Computed values

1. InAl2As3 (Imm2): PBEsol first-shell As bond distance (max.) 2.636 angstrom
2. Y3La3P2As4 (C2, #5), +3% axial strain in the [010] direction: r2SCAN first-shell As bond distance (max.) 3.092 angstrom, strain averaged over the two transverse directions -0.748 %
3. GaIn5N2As4 (Cm, #8), (010) biaxial strain, ε = -3%: r2SCAN first-shell As bond distance (max.) 2.744 angstrom, perpendicular strain ε_⊥ along the (010) normal 3.159 %
4. Al2In3As2Sb3 (Cm, #8), (001) biaxial strain, ε = -1%: HSE06 first-shell As bond distance (max.) 2.671 angstrom, perpendicular strain ε_⊥ along the (001) normal 0.844 %
5. ZnMg2As2 (Ibam, #72): r2SCAN first-shell As bond distance (max.) 2.953 angstrom
6. Fe3As2O8 (P-1, #2): HSE06 first-shell As bond distance (max.) 1.701 angstrom
7. anorpiment (As2S3), at a pressure of 0.5 GPa: r²SCAN+D3(BJ) first-shell As bond distance (max.) 2.280 angstrom, relative volume change -2.706 %
8. Sb2AsS2 (C2/m, #12), (100) biaxial strain, ε = +4.5%: HSE06+D3 first-shell As bond distance (max.) 2.717 angstrom, perpendicular strain ε_⊥ along the (100) normal -2.086 %
9. Hg2Ge2PAs3 (C2), +1% biaxial strain in the (001) plane: r2SCAN first-shell As bond distance (max.) 2.684 angstrom, perpendicular strain ε_⊥ along the (001) normal -0.683 %
10. MnP-type MoAs, +0.75% axial strain in the [010] direction: r2SCAN first-shell As bond distance (max.) 2.982 angstrom, strain averaged over the two transverse directions -0.199 %
11. In4NP2As (Pm, #6), (100) biaxial strain, ε = -3%: r2SCAN first-shell As bond distance (max.) 2.623 angstrom, perpendicular strain ε_⊥ along the (100) normal 1.771 %
12. AlGa5N2As4 (Cm, #8), +1.5% axial strain in the [001] direction: r2SCAN first-shell As bond distance (max.) 2.556 angstrom, strain averaged over the two transverse directions -0.389 %
13. Zn2Ge2PAs3 (P1, #1), -2% axial strain in the [100] direction: r2SCAN first-shell As bond distance (max.) 2.526 angstrom, strain averaged over the two transverse directions 0.483 %
14. In3B2As5 (Imm2, #44): r2SCAN first-shell As bond distance (max.) 2.247 angstrom
15. In5GaAs2Sb4 (Cm), +1% biaxial strain in the (010) plane: r2SCAN first-shell As bond distance (max.) 2.721 angstrom, perpendicular strain ε_⊥ along the (010) normal -0.624 %
16. La4As2SbBi (P2/m, #10), -2.4% axial strain in the [100] direction: r2SCAN first-shell As bond distance (max.) 3.138 angstrom, strain averaged over the two transverse directions 0.713 %